Simulation summary

Stillinger-Weber (force field) gives ordered Hg₀.₄Zn₀.₆Se₀.₆S₀.₂Te₀.₂ in Pm an aggregate shear-wave velocity VS of 2.045 km s⁻¹ and an elastic Debye temperature θD of 232.3 K.
DFT (r2SCAN) gives La₈P₄Se₂S in C2/m an aggregate shear-wave velocity VS of 2.693 km s⁻¹ and an elastic Debye temperature θD of 289.2 K.
PET-OMAD-S (machine-learned potential) gives Ru4SbAs3S4 in P1 an aggregate shear-wave velocity VS of 3.579 km s⁻¹ and an elastic Debye temperature θD of 464.0 K.
DFT (r2SCAN) predicts that V₃SnGe₅ (vanadium tin germanide) in C2 has an aggregate shear-wave velocity VS of 3.529 km s⁻¹ and an elastic Debye temperature θD of 468.2 K.
PET-OMAD-S (machine-learned potential) predicts that ordered Mg₀.₂₅Zn₀.₇₅MoO₄ in C2 has an aggregate shear-wave velocity VS of 2.446 km s⁻¹ and an elastic Debye temperature θD of 372.0 K.
DFT (r2SCAN) gives LiLuSeS in P1 an aggregate shear-wave velocity VS of 2.331 km s⁻¹ and an elastic Debye temperature θD of 279.8 K.
DFT (r2SCAN) gives ScAl3Ge2Se2 in I4/mmm an aggregate shear-wave velocity VS of 2.864 km s⁻¹ and an elastic Debye temperature θD of 352.0 K.
PET-OMat-S (machine-learned potential) predicts that Zr₆RuTeSe in P-6 has an aggregate shear-wave velocity VS of 2.403 km s⁻¹ and an elastic Debye temperature θD of 291.0 K.
DFT (r2SCAN) gives YRhZn₃Cd intermetallic in R3m an aggregate shear-wave velocity VS of 2.569 km s⁻¹ and an elastic Debye temperature θD of 332.5 K.
DFT (r2SCAN) gives ordered Mg₀.₂₅Cd₀.₇₅Te₀.₅Se₀.₅ in Cmm2 an aggregate shear-wave velocity VS of 1.697 km s⁻¹ and an elastic Debye temperature θD of 180.1 K.
DFT-PBEsol predicts that ordered WAl₀.₅Ga₀.₅Se₄ in Cm has an aggregate shear-wave velocity VS of 2.152 km s⁻¹ and an elastic Debye temperature θD of 259.1 K.
SevenNet-0 (machine-learned potential) gives TaMo₃Ru₁₀Co₂ intermetallic in I4/mmm an aggregate shear-wave velocity VS of 1.861 km s⁻¹ and an elastic Debye temperature θD of 259.8 K.
MACE-MPA-0 (machine-learned potential) gives Ni₄AgPdSn₈ intermetallic in C2/m an aggregate shear-wave velocity VS of 2.051 km s⁻¹ and an elastic Debye temperature θD of 250.8 K.
MACE-MPA-0 (machine-learned potential) gives Cu₂HgSnSeS₃ in Cm an aggregate shear-wave velocity VS of 1.850 km s⁻¹ and an elastic Debye temperature θD of 218.2 K.
MACE-MPA-0 (machine-learned potential) gives BaCuAgO₂ (barium copper silver oxide) in C2/c an aggregate shear-wave velocity VS of 1.595 km s⁻¹ and an elastic Debye temperature θD of 203.0 K.
DFT (r2SCAN) predicts that Ni₁₀HgAu intermetallic in C2/m (remark: doubtful) has an aggregate shear-wave velocity VS of 2.615 km s⁻¹ and an elastic Debye temperature θD of 381.3 K.
DFT-PBEsol gives MgCdZnSe₃ (magnesium cadmium zinc selenide) in Imm2 an aggregate shear-wave velocity VS of 1.953 km s⁻¹ and an elastic Debye temperature θD of 222.2 K.
N12 gives In₃Al₄P₂As₅ in Cm an aggregate shear-wave velocity VS of 2.939 km s⁻¹ and an elastic Debye temperature θD of 338.8 K.
SevenNet-l3i5 (machine-learned potential) gives Ga₄Al₂N₃AsP₂ in R3 an aggregate shear-wave velocity VS of 2.416 km s⁻¹ and an elastic Debye temperature θD of 321.1 K.
DFT-PBEsol predicts that CsTiSeS₂ in P-1 has an aggregate shear-wave velocity VS of 1.440 km s⁻¹ and an elastic Debye temperature θD of 154.3 K.
MACE-MPA-0 (machine-learned potential) predicts that Cu4AlGa3Se2Te6 in P1 has an aggregate shear-wave velocity VS of 1.986 km s⁻¹ and an elastic Debye temperature θD of 220.4 K.
PET-OMat-S (machine-learned potential) gives In4Au8BiSb3 in Fmm2 an aggregate shear-wave velocity VS of 1.107 km s⁻¹ and an elastic Debye temperature θD of 129.1 K.
DFT (r2SCAN) gives TaNbO5 in Cm (remark: doubtful: it relaxed to a cell whose proportions differ from the given one's by over 8%) an aggregate shear-wave velocity VS of 2.241 km s⁻¹ and an elastic Debye temperature θD of 289.2 K.
EAM (force field) predicts that PdCuAgAu₅ intermetallic in C2/c has an aggregate shear-wave velocity VS of 1.469 km s⁻¹ and an elastic Debye temperature θD of 196.3 K.